Simulation summary

## F<sub>2</sub>O<sub>6</sub>P<sub>2</sub>Te (P-3, No. 147)
N12-SX results
calculated lowest direct bandgap: 5.369 eV
harmonic average of the effective mass of holes over crystal directions: 2.894 m_0

## RhAl3 (P63/mmc), (11-20) surface, 6.4 Å film
HISS results
remark: doubtful: it includes the strain energy of another functional's geometry
surface energy γ: 1.49 J/m2

## chalcopyrite CdGeP2 (I-42d), F substituting for P, 1 in 16
DFT (PBEsol) results
substitution energy: -1.33 eV

## Sr9In3O2 (P-3)
HSE06 hybrid DFT results
density of states within about 0.4 eV of the Fermi energy: 0.698 states/eV per atom

## CCr<sub>3</sub>N (Cmcm, No. 63), (110) surface plane, 7.9 Å film
HISS results
calculated bandgap energy: 0.00 eV

## AsP (R-3m), S substituting for P, 1 in 26
DFT-LDA results
remark: doubtful: it includes the strain energy of another functional's geometry
substitution energy: 0.65 eV

## Hf3S3Se2Te (Cm)
r2SCAN+rVV10 results
enthalpy of formation: -1.40 eV atom⁻¹

## CaGa<sub>2</sub>Ge<sub>2</sub>Sr<sub>2</sub> (Immm, No. 71)
DFT (PBEsol) results
remark: without LO-TO splitting
highest-frequency Γ mode without LO–TO splitting: 273 cm⁻¹

## MgNi<sub>4</sub>P<sub>2</sub> (P4<sub>2</sub>/mnm, No. 136), neutral Ni antisite on the Mg site (Ni<sub>Mg</sub>), 28-atom cell
HISS results
density of states within about 0.4 eV of the Fermi energy: 0.357 states/eV per atom

## Al<sub>6</sub>FeZn<sub>2</sub> (P-62m, No. 189), neutral Zn vacancy defect (Vac<sub>Zn</sub>), 27-atom cell, from the pure elements
MACE-MPA-0 (machine-learned potential) results
formation energy E<sub>f</sub>: 0.88 eV

## AsPU (P4/nmm, No. 129), (100) surface plane, 3.8 Å film
MVS results
net spin moment: 0.67 μB per atom

## BaPd<sub>2</sub>SrZn<sub>2</sub> (P-3m1, No. 164), neutral Pd vacancy defect (Vac<sub>Pd</sub>), 24-atom cell
r2SCAN meta-GGA results
average outward movement of the atoms coordinating the defect site: 0.121 Å
largest displacement magnitude among host-lattice atoms: 0.121 Å